{"formula": "CoSnTa2O8", "sg": "C2/c", "xc": "r2SCAN+U", "largest atom-resolved magnetic moment [Bohr magnetons]": 2.63, "spontaneous magnetization [T]": 0.00, "energy of the lowest non-ferromagnetic order relative to the ferromagnetic state [meV per magnetic atom]": -1}
{"formula": "PtAl2V2Te7", "sg": "P3m1", "xc": "r2SCAN+D4", "largest atom-resolved magnetic moment [Bohr magnetons]": 2.48, "spontaneous magnetization [T]": 0.00, "energy of the lowest non-ferromagnetic order relative to the ferromagnetic state [meV per magnetic atom]": -82}